First-principles data

Within r2SCAN + SOC, positive charge carriers (holes) in Zn3BeTe4 (I-42m) is found to have a 900 K Seebeck coefficient when doped to 1e+18 carriers per cubic centimeter of 609 μV K⁻¹, a 900 K Seebeck coefficient when doped to 1e+19 carriers per cubic centimeter of 412 μV K⁻¹, a 900 K Seebeck coefficient when doped to 1e+20 carriers per cubic centimeter of 223 μV K⁻¹ and a 900 K Seebeck coefficient when doped to 1e+21 carriers per cubic centimeter of 85 μV K⁻¹.
lanthanum vanadium trioxide (Imma) was studied in r2SCAN+U (remark: has imaginary modes; without LO-TO splitting), where its highest-frequency Γ mode without LO–TO splitting equals 685 cm^-1.
CsLuCdTe3 (Cmcm) was studied in r2SCAN+rVV10, where its highest lattice vibrational frequency equals 178 cm^-1, its frequency of the uppermost LO branch as q → 0 equals 178 cm^-1, its mean vibrational frequency equals 89 cm^-1, its Debye characteristic temperature from the first moment of the phonon spectrum equals 171 K, its maximum phonon gap width Δω_max equals 0 cm^-1 and its E_ZPE equals 16.6 meV atom⁻¹.
Within r2SCAN and r2SCAN+rVV10, Ba2Se3S (P1) is found to have a low-frequency dielectric constant of 10.5.